When ordered Cd0.5Hg0.5Sn0.5Si0.5Bi2 in I-4, no. 82 is calculated with rSCAN (remark: doubtful: it includes the strain energy of another functional's geometry), the Hg2SnSiBi4–Cd2SnSiBi4 mixing energy (I-4 endmembers as reference) is 1.237 meV atom⁻¹.